Computed values

| Compound | Space group | Theory | Onset of direct absorption at 10 per μm [eV] | Direct absorption at 589 nm [per μm] | Efficiency of an ideal solar cell 0.5 μm thick by direct absorption [%] |
|---|---|---|---|---|---|
| NaRb2SbCl6 | Fm-3m | r2SCAN+rVV10 shifted to the HSE06 gap | 4.18 | 0.00 | 0.0 |
| ScFeF6 | Fm-3m | r2SCAN+U shifted to the HSE06 gap | 6.26 | 0.00 | 0.0 |